Simulation summary

the 7-cation-layer free-standing (0001) slab of hexagonal wurtzite AlN (P63mc) (2×2 cell of 33 Å², terminated by 3 OH⁻ (positive face) and 3 H⁺ (negative face), with 1 Al replaced by La in the surface cation layer at the positive face) was studied in r2SCAN on r2SCAN+rVV10 geometries (remark: the same calculation in r2SCAN+rVV10 missed its lab check; includes a lasting rearrangement of the host), where its segregation energy, E(La at site) − E(La at slab centre) equals -5.646 eV per La.

Within r2SCAN on r2SCAN+rVV10 geometries, a self-standing CeO2(111) film of 6 cationic layers derived from the bulk Fm-3m fluorite structure (1 × 2 lateral supercell, no passivation, La_Ce ×2 and V_O ×1 per 102 Å² cell, dopants in the outermost cation plane) (remark: the same calculation in r2SCAN+rVV10 missed its lab check) is found to have a segregation energy, E(La at site) − E(La at slab centre) of -0.517 eV per La.

a freestanding (010)-oriented HfO2 thin film 6 cation layers thick, cut from the ferroelectric orthorhombic Pca2_1 phase (polar axis c, 2×1 cell, bare, doped with 1 La for Hf and 1 interstitial H per 53 Å² cell, dopants in the outermost cation layer at the face with the higher vacuum level before doping) was studied in PBEsol on r2SCAN+rVV10 geometries (remark: the same calculation in r2SCAN+rVV10 missed its lab check), where its segregation energy, E(La at site) − E(La at slab centre) equals -1.754 eV per La.

Within LDA on r2SCAN+rVV10 geometries, an unsupported 6-cation-layer Hf0.5Zr0.5O2 (111) slab cleaved from the monoclinic P21/c phase (plane-by-plane Hf–Zr alternation, no passivation, La_Hf ×2 and V_O ×1 per 49 Å², dopants in the second cation plane) (remark: the same calculation in r2SCAN+rVV10 missed its lab check) is found to have a segregation energy, E(La at site) − E(La at slab centre) of -0.750 eV per La.

an unsupported 6-cation-layer ZrO2 (111) slab cleaved from the monoclinic P21/c phase (clean surfaces, 2 La substituting for Zr and 1 O vacancy per 49 Å² cell, dopants in the surface cation layer) was studied in PBEsol on r2SCAN+rVV10 geometries (remark: the same calculation in r2SCAN+rVV10 missed its lab check), where its segregation energy, E(La at site) − E(La at slab centre) equals -1.427 eV per La.